DFT results

Crystal & Space group & System & Method & Remark & Result \\
\hline
CrRh2Se4(1 0 0) & C2/m, #12 & half a plane of Cr termination above 2 Se & DFT-r2SCAN & - & magnetic moment within the atomic spheres of the uppermost Cr atoms 3.63 Bohr magnetons \\
La5Sn3(0001) & P63/mcm, #193 & half a plane of La termination above La3Sn3 & DFT-r2SCAN & - & magnetic moment within the atomic spheres of the uppermost La atoms 0.29 Bohr magnetons \\
HfVF6(1 1 -1) & C2/m, #12 & half a plane of F termination above F, HfVF2, F, 2 F and F & r2SCAN+U & - & magnetic moment within the atomic spheres of the uppermost V atoms 2.24 Bohr magnetons \\
C12H8MnN4S2(1 1 0) & C2/c, #15 & 2 H (out of C3H2NS) termination above 2 C, C2H2, CNS, H, H, CH, C3NS (out of C3H2NS) and C & r2SCAN+rVV10 & - & magnetic moment within the atomic spheres of the uppermost Mn atoms 4.02 Bohr magnetons \\
Mn(SO4)2(1 1 0) & C2/m, #12 & O termination above O and S & r2SCAN+U+rVV10 & - & magnetic moment within the atomic spheres of the uppermost Mn atoms 2.74 Bohr magnetons \\
Sr4CoHfO8 & Cmmm & (010) surface, ending in O over O and 2 Sr & r2SCAN+U & - & magnetic moment within the atomic spheres of the uppermost Co atoms 0.91 Bohr magnetons \\
NdScSb(1 0 1) & I4/mmm, #139 & half a plane of Sc termination above Nd & r2SCAN+rVV10 & 4f moments left out & magnetic moment within the atomic spheres of the uppermost Sc atoms 0.55 Bohr magnetons \\
NiPt3(0 0 1) & Cmmm, #65 & half a plane of NiPt termination above 2 Pt & DFT-r2SCAN & - & magnetic moment within the atomic spheres of the uppermost Ni atoms 1.12 Bohr magnetons \\
MnPSe3(10-11) & R-3, #148 & Se termination above Mn, Se, Se and P & r2SCAN+rVV10 & - & magnetic moment within the atomic spheres of the uppermost Mn atoms 4.28 Bohr magnetons \\
CsGdSiS4 & P212121 & (011) surface, ending in half a plane of S over half a plane of Gd, S, Si, half a plane of S and S & r2SCAN+rVV10 & - & magnetic moment within the atomic spheres of the uppermost Gd atoms 6.96 Bohr magnetons \\
Fe3Al8 & C2/c & (001) surface, ending in Al over Fe, Al and Al & DFT-r2SCAN & - & magnetic moment within the atomic spheres of the uppermost Fe atoms 2.36 Bohr magnetons \\
Heusler Ru2MnSi & Fm-3m & (110) surface, ending in Ru2MnSi over Ru2MnSi & DFT-r2SCAN & - & magnetic moment within the atomic spheres of the uppermost Mn atoms 3.80 Bohr magnetons \\